DFT results

- SnO2(101) contacted by Pt(111): r²SCAN+rVV10 with HSE06 band edges (remark: this method failed a lab check: a barrier's change between two metals on one substrate) electron barrier 0.55 eV, hole barrier 2.30 eV
- As_Si substitutional impurity at the CoSi2(111)∥Si(111) interface, type-B orientation, 1.95×10¹⁴ per cm²: r2SCAN (remark: an idealized interface; this method failed its lab check) electron barrier 0.29 eV, hole barrier 0.49 eV
- ErSi on InAs(001): r²SCAN with HSE06 band edges (remark: this method failed a lab check: a barrier's change between two contacts on one III–V crystal; this method failed a lab check: a barrier's change between two nitrides or other such compounds on Si or Ge; 4f levels left out) electron barrier -0.63 eV, hole barrier 0.88 eV
- YIn on top of AlN(0001): r²SCAN with HSE06 band edges (remark: this method failed its lab check) electron barrier 3.06 eV, hole barrier 2.55 eV